Within HSE06, a sheet of MoSe2 (-3% biaxial strain in its plane) is found to have a computed smallest direct gap of 2.296 eV. Cs2Sr2Cl3Br3 (space group P-4m2) was studied in PBEsol, where its volume equals 38.4 Å³/atom. Within WC, rhombohedral Zr2RuNb2N5 (space group R3m) is found to have a computed band gap of 0.00 eV. Within PET-OMat-S (machine-learned potential), cubic Ga3SbN4 (space group P-43m) is found to have a lowest optical phonon at the zone centre (negative if imaginary) of 101.0 cm⁻¹. Within GFN1-xTB (tight binding), Si2GeSn (space group P-4m2) (+1.6% uniaxial strain along [110]) is found to have an energy relative to the unstrained cell of 1.218 meV/atom and a uniaxial stress, positive in tension of 1.035 GPa. When ZnGeAs2 (chalcopyrite, I-42d) is measured, the band gap is 1.16 eV. Within PBE, ZnGeAs2 (space group R3m) is found to have a computed band gap of 0.00 eV. Within rVV10, an atomically thin sheet of lead(II) oxide is found to have an electron affinity of 2.55 eV. Within PBEsol, NbTi3Si2Ge2 (space group Pmmm) (+0.75% uniaxial strain along [010]) is found to have a longest distance from Si to its first shell of neighbours of 2.937 Å and a mean transverse strain of -0.162 %.